Simulation summary

At the r2SCAN+rVV10 level, BeIn₂Te₄ (space group I-42m) shows a calculated bandgap of 1.02 eV.

According to HSE06, FrAlSiO₄ (space group F-43m) has a calculated bandgap of 6.32 eV.

According to r2SCAN+rVV10, H₃OF (space group Cc) has a calculated bandgap of 7.06 eV.

According to HSE06, Ba2OIF (space group Cmme) has a calculated bandgap of 4.73 eV.

According to HSE06, Rb₂AtI₆Br (space group P1) has a calculated bandgap of 2.29 eV.

According to DD-RSH-CAM with spin-orbit coupling, NaCaIBr2 (space group Cmcm) has a calculated bandgap of 5.81 eV.

At the HSE06 level, SrMg₅Sb₂As₂ (space group P-3m1) shows a calculated bandgap of 1.33 eV.

According to DD-r2SCANH with spin-orbit coupling, Ac₂ThO₄Te (space group P4/mmm) has a calculated bandgap of 3.29 eV.

According to HSE06, Y₃HgInBr₁₂ (space group C2) has a calculated bandgap of 1.63 eV.

According to HSE06, Lu₂ZnS₄ (space group Fd-3m) has a calculated bandgap of 1.72 eV. In experiments on Lu2ZnS4 (olivine type, Pnma), the band gap is 3.7 eV.

According to HSE06+D3, Zr2N2Se (space group P-3m1) has a calculated bandgap of 1.13 eV.

At the HSE06 level, BiBr₃ (space group P2₁/c) shows a calculated bandgap of 3.38 eV.